Ga8RhZr2 (space group P4/mmm) / DFT-r2SCAN / Zr 4d projected DOS at the Fermi level (states/eV per Zr atom) 0.53 / Rh 4d projected DOS at the Fermi level (states/eV per Rh atom) 0.30 / Ga 4s projected DOS at the Fermi level (states/eV per Ga atom) 0.078 / Ga 4p projected DOS at the Fermi level (states/eV per Ga atom) 0.20
Al7Pt4Sc3 (space group C2/m) / DFT-r2SCAN / Sc 3d projected DOS at the Fermi level (states/eV per Sc atom) 0.80 / Pt 5d projected DOS at the Fermi level (states/eV per Pt atom) 0.18 / Al 3p projected DOS at the Fermi level (states/eV per Al atom) 0.31